DFT results

gamma-SnF₂ (001), 12.4 Å thick by LDA (remark: doubtful: it includes the strain energy of another functional's geometry) → surface energy 0.29 J/m2